formula	case	method	result
isolated neutral Be–Ar diatomic system	for the lowest-energy unrestricted determinant found	scalar-relativistic r2SCAN	expectation value of S² (0.7 Å apart) 2.01; expectation value of S² (0.8 Å apart) 0.00; expectation value of S² (0.9 Å apart) 0.00; expectation value of S² (1 Å apart) 0.00; expectation value of S² (1.1 Å apart) 0.00; expectation value of S² (1.2 Å apart) 0.00
isolated neutral Sr–La diatomic system	for the lowest-energy unrestricted determinant found	scalar-relativistic r2SCAN	expectation value of S² (0.35 Å apart) 0.76; expectation value of S² (0.4 Å apart) 0.75; expectation value of S² (0.45 Å apart) 0.75; expectation value of S² (0.5 Å apart) 0.76; expectation value of S² (0.6 Å apart) 3.76; expectation value of S² (0.7 Å apart) 3.76
an isolated pair of neutral Mo and I atoms	lowest electronic state found, spin-unrestricted	scalar-relativistic r2SCAN	expectation value of S² (1.4 Å apart) 0.76; expectation value of S² (1.5 Å apart) 0.76; expectation value of S² (1.6 Å apart) 8.76; expectation value of S² (1.8 Å apart) 8.77; expectation value of S² (2 Å apart) 8.77; expectation value of S² (2.2 Å apart) 8.77
isolated neutral Mg–Cd diatomic system	for the lowest-energy unrestricted determinant found	scalar-relativistic r2SCAN	expectation value of S² (0.2 Å apart) 0.00; expectation value of S² (0.25 Å apart) 0.00; expectation value of S² (0.3 Å apart) 0.00; expectation value of S² (0.35 Å apart) 0.00; expectation value of S² (0.4 Å apart) 2.01; expectation value of S² (0.45 Å apart) 2.01
an isolated pair of neutral Na and Pb atoms	lowest electronic state found, spin-unrestricted	scalar-relativistic r2SCAN	expectation value of S² (0.6 Å apart) 0.76; expectation value of S² (0.7 Å apart) 0.76; expectation value of S² (0.8 Å apart) 0.76; expectation value of S² (0.9 Å apart) 0.75; expectation value of S² (1 Å apart) 0.76; expectation value of S² (1.1 Å apart) 3.75
isolated neutral N–V diatomic system	for the lowest-energy unrestricted determinant found	scalar-relativistic r2SCAN	expectation value of S² (0.1 Å apart) 0.00; expectation value of S² (0.125 Å apart) 0.00; expectation value of S² (0.15 Å apart) 0.00; expectation value of S² (0.2 Å apart) 0.00; expectation value of S² (0.25 Å apart) 0.00; expectation value of S² (0.3 Å apart) 0.00
isolated neutral Ni–Zn diatomic system	for the lowest-energy unrestricted determinant found	scalar-relativistic r2SCAN	expectation value of S² (1.2 Å apart) 0.60; expectation value of S² (1.3 Å apart) 0.29; expectation value of S² (1.4 Å apart) 0.00; expectation value of S² (1.5 Å apart) 0.00; expectation value of S² (1.6 Å apart) 0.00; expectation value of S² (1.8 Å apart) 2.03
isolated neutral K–W diatomic system	for the lowest-energy unrestricted determinant found	scalar-relativistic r2SCAN	expectation value of S² (2.2 Å apart) 8.83; expectation value of S² (2.4 Å apart) 8.84; expectation value of S² (2.6 Å apart) 8.84; expectation value of S² (2.8 Å apart) 8.86